crystal, symmetry, system, theory, remark, result
zirconium diselenide, P21/c, -, DFT-LDA, -, ΔE relative to Pca21 -36.52 meV/atom
Li2Pt5Zn5, Cmm2, -, DFT (PBE), doubtful: it includes the strain energy of another functional's geometry, E_form -0.38 eV/atom
NdSn2Pb, P4/mmm, -, DFT (PBE), -, net magnetic moment μ 0.89 μB/atom
TiCo, Pm-3m, at 4 GPa, WC, doubtful, N(E) within ~0.2 eV of EF 1.110 states/eV per atom; electron spin polarization in an energy window around EF 8.78 %; largest local spin magnetic moment μ_spin 0.658 μB